DFT-HSE06 run on CuSr2Ba, (11-20) film, ~9 Å thick, indexed on the ordered crystal's axes, outermost Ba replaced by K finished: vacuum work function = 2.39 eV
HSE12s run on SnCoRuMn (F-43m, #216) finished: DOS within ~0.2 eV of EF = 0.391 states/eV per atom, spin polarization P close to the Fermi level = -27.07 %, maximum spin magnetic moment on a single atom = 4.184 μB